First-principles data

[r2SCAN+SOC] Ti2WAl [Fm-3m] (remark: doubtful: the average over energy may be far from the value at the Fermi level itself, and can even change the other way): mean density of states in a window of roughly ±0.4 eV centred on E_F = 0.602 states/eV per atom
[r2SCAN] TaRh [No. 129], tantalum-site tin, substituted fraction x = 1/16: mean density of states in a window of roughly ±0.4 eV centred on E_F = 0.817 states/eV per atom
[HSE06] TiTa8 [I4/mmm], (100) surface, 9.8 Å film: work function Φ = 3.73 eV
[mBEEF] Ba2Ca2SbBiS [I4mm]: calculated VBM–CBM gap = 0.93 eV
[HSE06+D3] Y2GeCl2 [R-3m], sheet, 3 layers: calculated direct band gap = 1.098 eV
[LDA] CaNiCu₄ [No. 187], neutral nickel interstitial, 36-atom simulation cell, with respect to the elemental phases (remark: doubtful: it includes the strain energy of another functional's geometry): formation energy E_f = 1.28 eV
[PBEsol] Sc₄InSe₆ [No. 11], indium-site lead, substituted fraction x = 1/4: energy of substitution = -0.20 eV
[PET-OMAD-S (machine-learned potential)] HfSiS [No. 129], neutral vacant hafnium site, 24-atom simulation cell, with respect to the elemental phases: formation energy E_f = 4.12 eV